Task: estimate the r2SCAN+rVV10 result for Pd(111) on ReO3(110) (rhenium trioxide structure).
Answer: spacing 1.68 Å

Q: What does r2SCAN+rVV10 give for YSi(010)/BeS(110) (remark: this method failed a lab check: work of separation)?
A: The work of separation is 0.72 J/m².

As measured, the interface of SiC with GaN has a conduction band offset of 0.62 eV (in size, on 6H-SiC, type-II).
Q: What does r2SCAN+rVV10 with dielectric-dependent hybrid r2SCAN band edges give for the SiC(110) [F4̄3m]/cubic GaN(110) heterojunction (remark: this method missed its lab check)?
A: The conduction offset (film less substrate) is -0.08 eV.

Q: What does a dielectric-dependent hybrid with spin–orbit coupling give for β-AlInₓGa₁₋ₓO₃ (x = 0.25)/β-AlGaO₃, coherently strained to (001)-oriented β-AlIn₀.₂₅Ga₀.₇₅O₃ (remark: this method failed a lab check: barrier for holes)?
A: The hole barrier from the first layer into the second is -0.041 eV.

Q: What does r²SCAN give for the crystalline Mo₃Cd–ZrO₂ interface, with 4.5 O/nm² at the interface (remark: a learned potential made the glass; this method failed its lab check)?
A: The effective work function is 4.176 eV.

Q: What does r2SCAN+rVV10 give for IrO₂(110)/Ag₃Sn(001)?
A: The work of separation is 1.87 J/m², the shortest distance across is 2.22 Å and the contact potential is 1.59 eV.

Task: estimate the r2SCAN+rVV10 result for PdGa(110)/PtSn(101̄0).
Answer: work of separation 2.27 J/m², shortest distance across 2.49 Å and contact potential 0.33 eV

Task: estimate the r2SCAN+rVV10 result for Sr₂Ge(100)/ZnWO₄(010).
Answer: work of separation 1.09 J/m², shortest distance across 2.43 Å and interface dipole -2.15 eV